Simulation summary

Crystal & Method & Work of separation [J m⁻²] & d$_{min}$ (film–substrate) [Å] & Interface dipole Δ [eV] \\
\hline
MgTe(11$\bar{2}$0) deposited on ZnSb(100) & r²SCAN+rVV10 & 0.53 & 2.77 & -0.11 \\
InAs(111)A deposited on Ge$_2$Sb$_2$Te$_5$(0001) & r²SCAN+rVV10 & 0.40 & 3.17 & 0.06 \\